amorphous InGaZnO4, O atom (bonded to 2 Ga and 2 Zn; 3.61 Å from the defect) at interstitial H (charge -1; as a hydroxyl; nearest metals Ga at 2.3 Å, Ga at 2.4 Å, Ga at 2.7 Å, Zn at 2.7 Å and Zn at 2.7 Å); LAK on r2SCAN geometries (remark: such values missed their lab check; a learned potential made the glass; the structure isn't a minimum in HSE06; it may ionize in a larger cell; metals trap two of the electrons, and in HSE06 such forms are almost never as stable as charge +1; includes a lasting rearrangement of the glass; the sign means little, as η is near 1); oxygen-17 quadrupolar coupling C_Q: -3.08 MHz
amorphous Ga-Zn mixed oxide with a molar Ga-to-Zn ratio of 1:2, O atom (bonded to 2 Ga and 1 Zn at 1.86 to 1.93 Å), melt-quench model no. 1, without defects; HSE06 on r2SCAN geometries (remark: such values missed their lab check; a learned potential made the glass); oxygen-17 quadrupolar coupling C_Q: 5.89 MHz
amorphous In-Ga-Zn oxide (In:Ga:Zn = 1:3:2), O atom (bonded to 2 Ga and 1 Zn at 1.85 to 1.98 Å) (the lower in coupling of 2 such), defect-free, quenched sample 1; r2SCAN with semicore states (remark: such values missed their lab check; a learned potential made the glass); oxygen-17 quadrupolar coupling C_Q: 4.25 MHz
amorphous Ga2O3, O atom (bonded to 2 Ga; to 3 Ga without the defect; 1.59 Å from the defect) at interstitial H (charge -1; as a hydroxyl; nearest metals Ga at 2.2 Å, Ga at 2.7 Å, Ga at 3.0 Å, Ga at 3.2 Å and Ga at 3.3 Å); DFT-r2SCAN (remark: such values missed their lab check; a learned potential made the glass; metals trap two of the electrons, and in HSE06 such forms are almost never as stable as charge +1; includes a lasting rearrangement of the glass); oxygen-17 quadrupolar coupling C_Q: 4.46 MHz; asymmetry parameter of the nuclear quadrupole interaction: 0.45
amorphous InGaZnO_x (In/Ga/Zn molar ratio 2/2/1), O atom (bonded to 1 In, 2 Ga and 1 Zn at 1.84 to 2.24 Å), melt-quench model no. 8, without defects; r2SCAN with semicore states (remark: such values missed their lab check; a learned potential made the glass); oxygen-17 quadrupolar coupling C_Q: -3.05 MHz
amorphous InGaZnO_x (In/Ga/Zn molar ratio 1/1/2), O atom (bonded to 1 In and 3 Zn; 2.66 Å from the defect) at an O vacancy holding one H (charge +1; as H on metal; the missing O was bonded to 2 In and 2 Zn; nearest metals In at 1.9 Å, Zn at 2.5 Å, In at 2.6 Å, Zn at 3.0 Å and Zn at 3.4 Å); DFT-r2SCAN (remark: such values missed their lab check; a learned potential made the glass); oxygen-17 quadrupolar coupling C_Q: 2.65 MHz; asymmetry parameter of the nuclear quadrupole interaction: 0.41
amorphous InGaZnO_x (In/Ga/Zn molar ratio 4/1/1), O atom (bonded to 3 In and 1 Ga; 3.14 Å from the defect) at interstitial H (charge -1; as a hydroxyl; nearest metals In at 2.4 Å, In at 2.5 Å, In at 2.8 Å, In at 2.9 Å and In at 2.9 Å); LAK on r2SCAN geometries (remark: such values missed their lab check; a learned potential made the glass; it may ionize in a larger cell; metals trap two of the electrons, and in HSE06 such forms are almost never as stable as charge +1; includes a lasting rearrangement of the glass); oxygen-17 quadrupolar coupling C_Q: 2.51 MHz
amorphous InGaZnO_x (In/Ga/Zn molar ratio 3/2/1), O atom (bonded to 1 In and 2 Ga; 3.72 Å from the defect) at interstitial H (charge +1; as a hydroxyl; nearest metals Ga at 2.4 Å, Ga at 2.7 Å, In at 2.8 Å, Ga at 3.1 Å and Ga at 3.4 Å); HSE06 on r2SCAN geometries (remark: such values missed their lab check; a learned potential made the glass); oxygen-17 quadrupolar coupling C_Q: 5.66 MHz
amorphous In-Ga-Zn oxide (In:Ga:Zn = 1:1:4), O atom (bonded to 1 Ga and 3 Zn; 3.57 Å from the defect) at interstitial H (charge -1; as H on metal; nearest metals Zn at 1.6 Å, Zn at 1.9 Å, Zn at 2.6 Å, Zn at 2.8 Å and Zn at 2.9 Å); DFT-r2SCAN (remark: such values missed their lab check; a learned potential made the glass; usually not the lowest form at this charge; includes a lasting rearrangement of the glass; the sign means little, as η is near 1); oxygen-17 quadrupolar coupling C_Q: -1.86 MHz; asymmetry parameter of the nuclear quadrupole interaction: 0.94
amorphous InGaZnO_x (In/Ga/Zn molar ratio 3/1/2), O atom (bonded to 1 In and 2 Ga; 2.45 Å from the defect) at interstitial H (charge -1; as H on metal; nearest metals Zn at 1.8 Å, In at 1.8 Å, Ga at 2.3 Å, Zn at 2.6 Å and In at 3.5 Å); HSE06 on r2SCAN geometries (remark: such values missed their lab check; a learned potential made the glass; usually not the lowest form at this charge); oxygen-17 quadrupolar coupling C_Q: 5.52 MHz
amorphous InGaZnO_x (In/Ga/Zn molar ratio 5/1/3), O atom (bonded to 2 In and 2 Zn; to 3 In and 2 Zn without the defect; 2.62 Å from the defect) at an O vacancy holding two H (charge +2; as one H on metal and a hydroxyl; the missing O was bonded to 3 In and 1 Zn; nearest metals In at 2.0 Å, In at 2.5 Å, In at 2.6 Å, Zn at 2.6 Å and In at 3.6 Å); HSE06 on r2SCAN geometries (remark: such values missed their lab check; a learned potential made the glass); oxygen-17 quadrupolar coupling C_Q: -2.25 MHz
amorphous InGaZnO_x (In/Ga/Zn molar ratio 2/1/3), O atom (bonded to 3 In and 1 Zn; 2.80 Å from the defect) at an O vacancy holding one H (charge +1; as H on metal; the missing O was bonded to 2 In and 1 Zn; nearest metals Zn at 1.8 Å, In at 2.0 Å, In at 2.3 Å, In at 3.3 Å and Zn at 3.5 Å); LAK on r2SCAN geometries (remark: such values missed their lab check; a learned potential made the glass); oxygen-17 quadrupolar coupling C_Q: 1.67 MHz
amorphous InGaZnO_x (In/Ga/Zn molar ratio 2/1/2), O atom (bonded to 2 In and 1 Zn; 3.57 Å from the defect) at interstitial H (charge +1; as a hydroxyl; nearest metals Zn at 2.4 Å, Zn at 2.5 Å, In at 2.8 Å, Ga at 3.0 Å and In at 3.1 Å); HSE06 on r2SCAN geometries (remark: such values missed their lab check; a learned potential made the glass); oxygen-17 quadrupolar coupling C_Q: -6.20 MHz
amorphous InGaZnO_x (In/Ga/Zn molar ratio 2/3/1), O atom (bonded to 2 In and 1 Ga; 3.19 Å from the defect) at an O vacancy holding one H (charge -1; as H on metal; the missing O was bonded to 2 In, 1 Ga and 1 Zn; nearest metals In at 1.5 Å, In at 1.8 Å, In at 2.6 Å, In at 2.8 Å and Ga at 3.4 Å); DFT-r2SCAN (remark: such values missed their lab check; a learned potential made the glass; metals trap two of the electrons, and in HSE06 such forms are almost never as stable as charge +1); oxygen-17 quadrupolar coupling C_Q: 5.89 MHz; asymmetry parameter of the nuclear quadrupole interaction: 0.40
amorphous InGaZnO_x (In/Ga/Zn molar ratio 3/1/1), O atom (bonded to 4 In; 2.67 Å from the defect) at an O vacancy (charge +2; the missing O was bonded to 1 In and 3 Zn; nearest metals Zn at 2.2 Å, Zn at 2.6 Å, In at 2.7 Å, Zn at 2.7 Å and Zn at 3.3 Å); LAK on r2SCAN geometries (remark: such values missed their lab check; a learned potential made the glass); oxygen-17 quadrupolar coupling C_Q: 3.62 MHz
amorphous In-Ga-Zn oxide (In:Ga:Zn = 2:1:1), O atom (bonded to 3 In and 1 Zn; 2.94 Å from the defect) at an O vacancy holding one H (charge -1; as H on metal; the missing O was bonded to 1 In, 1 Ga and 2 Zn; nearest metals In at 1.8 Å, Zn at 2.0 Å, Zn at 2.3 Å, Ga at 2.7 Å and Ga at 3.5 Å); HSE06 on r2SCAN geometries (remark: such values missed their lab check; a learned potential made the glass; it may ionize in a larger cell; metals trap two of the electrons, and in HSE06 such forms are almost never as stable as charge +1); oxygen-17 quadrupolar coupling C_Q: -2.34 MHz
amorphous InGaZnO_x (In/Ga/Zn molar ratio 1/3/6), O atom (bonded to 1 Ga and 3 Zn; 2.89 Å from the defect) at an O vacancy (charge 0; the missing O was bonded to 1 Ga and 3 Zn; nearest metals Zn at 2.1 Å, Zn at 2.1 Å, Zn at 2.5 Å, Ga at 2.6 Å and Ga at 3.1 Å); LAK on r2SCAN geometries (remark: such values missed their lab check; a learned potential made the glass); oxygen-17 quadrupolar coupling C_Q: 3.51 MHz
amorphous InGaZnO_x (In/Ga/Zn molar ratio 1/4/1), O atom (bonded to 1 In and 2 Ga; 3.68 Å from the defect) at interstitial H (charge -1; as a hydroxyl; nearest metals Ga at 2.4 Å, Ga at 2.5 Å, In at 2.6 Å, Ga at 2.7 Å and In at 2.9 Å); DFT-r2SCAN (remark: such values missed their lab check; a learned potential made the glass; metals trap two of the electrons, and in HSE06 such forms are almost never as stable as charge +1; includes a lasting rearrangement of the glass); oxygen-17 quadrupolar coupling C_Q: 5.34 MHz; asymmetry parameter of the nuclear quadrupole interaction: 0.63
amorphous In-Ga mixed oxide with a molar In-to-Ga ratio of 1:2, O atom (bonded to 1 In and 2 Ga at 1.87 to 2.14 Å), melt-quench model no. 2, without defects; LAK on r2SCAN geometries (remark: such values missed their lab check; a learned potential made the glass); oxygen-17 quadrupolar coupling C_Q: 5.01 MHz
amorphous In-Ga mixed oxide with a molar In-to-Ga ratio of 1:1, O atom (bonded to 4 In; 2.80 Å from the defect) at an O vacancy holding two H (charge +2; as one H on metal and a hydroxyl; the missing O was bonded to 1 In and 2 Ga; nearest metals Ga at 1.8 Å, Ga at 1.9 Å, In at 2.4 Å, Ga at 3.4 Å and In at 3.8 Å); HSE06 on r2SCAN geometries (remark: such values missed their lab check; a learned potential made the glass); oxygen-17 quadrupolar coupling C_Q: 2.14 MHz
amorphous Ga-Zn mixed oxide with a molar Ga-to-Zn ratio of 1:1, O atom (bonded to 1 Ga and 3 Zn at 1.82 to 2.33 Å), melt-quench model no. 2, without defects; r2SCAN with semicore states (remark: such values missed their lab check; a learned potential made the glass; the sign means little, as η is near 1); oxygen-17 quadrupolar coupling C_Q: 3.42 MHz
amorphous In-Zn mixed oxide with a molar In-to-Zn ratio of 1:3, O atom (bonded to 2 In and 2 Zn at 1.98 to 2.17 Å), melt-quench model no. 4, without defects; DFT-r2SCAN (remark: such values missed their lab check; a learned potential made the glass); oxygen-17 quadrupolar coupling C_Q: -1.14 MHz; asymmetry parameter of the nuclear quadrupole interaction: 0.89
amorphous InGaZnO_x (In/Ga/Zn molar ratio 4/2/3), O atom (bonded to 2 In, 1 Ga and 1 Zn at 1.94 to 2.38 Å), melt-quench model no. 4, without defects; LAK on r2SCAN geometries (remark: such values missed their lab check; a learned potential made the glass); oxygen-17 quadrupolar coupling C_Q: 3.13 MHz